Computed values

Formula  Symmetry  System  Theory  Remark  γ<sub>surf</sub> [J m-2]
LaNiBi  F-43m  (110) surface, 4.7 Å film  GGA-PBEsol  -  0.91
Y<sub>3</sub>Si(010)  Pnma, orthorhombic  13.6 Å film  LDA  doubtful: it includes the strain energy of another functional's geometry  1.30